crystal; space group; case; method; remark; defect formation enthalpy ΔHf [eV]
YSc2In3N6; P4mm; neutral In-on-Y antisite, 48-atom cell, from the pure elements; PET-OMat-S (machine-learned potential); -; 3.9
ordered Sn0.5Ge0.25Si0.25; Ama2; neutral silicon antisite on the germanium site, 32-atom cell, from the pure elements; DFT-r2SCAN; -; 0.2
CaZnSi; P63/mmc; neutral zinc antisite on the calcium site, 24-atom cell, from the pure elements; DFT-r2SCAN; -; 2.9
InGa6As7; R3m; neutral Ga vacancy (site 1 of 6), 42-atom cell, from the pure elements; DFT (LDA); doubtful: it includes the strain energy of another functional's geometry; 3.3
Mn2FePt2Ni7; Cmmm; neutral nickel antisite on the manganese site, 24-atom cell, from the pure elements; DFT-PBEsol; -; 0.7
NbSi2; P3112; neutral niobium vacancy, 27-atom cell, Si-rich; WC; doubtful: it includes the strain energy of another functional's geometry; 2.2
Mg6Bi2N; Fm-3m; neutral magnesium antisite on the bismuth site, 36-atom cell, from the pure elements; DFT-PBEsol; -; 0.9
ScGe2TaO8; I-4; neutral tantalum antisite on the germanium site (site 1 of 2), 24-atom cell, from the pure elements; DFT-HSE06; -; -2.2
Ca5Bi3; P63/mcm; neutral Ca vacancy (3-fold site), 32-atom cell, Ca-rich; DFT-HSE06; doubtful: it includes the strain energy of another functional's geometry; 1.3
Hf5C3Sn2; C2/m; neutral tin vacancy, 30-atom cell, from the pure elements; DFT-PBEsol; -; 2.8
HfN; P63/mmc; neutral Hf vacancy, 36-atom cell, Hf-rich; PET-MAD-S 1.6 (machine-learned potential); -; 3.4
Hg2Zn5S4Se3; Cm; neutral Hg vacancy (next to 1 S and 3 Se), 42-atom cell, from the pure elements; DFT (LDA); doubtful: it includes the strain energy of another functional's geometry; 1.5